We ran GGA-PBEsol on random substitution of nitrogen by boron in cubic zirconium mononitride in Fm3̄m, #225 (12.0 per 100 lattice sites, or 24% of the N sites) and found that its typical B–B nearest-neighbor distance is 3.28 Å, its typical interatomic distance from boron to the closest nitrogen atom is 3.24 Å, its typical interatomic distance from boron to the closest zirconium atom is 2.31 Å, its typical N–N nearest-neighbor distance is 3.21 Å, its typical interatomic distance from nitrogen to the closest zirconium atom is 2.28 Å and its typical Zr–Zr nearest-neighbor distance is 3.22 Å.